First-principles data

Compound; Symmetry; System; Theory; E_vac − EF [eV]
tetragonal Mo4NbSi3; I4/mcm, No. 140; (321) surface; r²SCAN; 4.3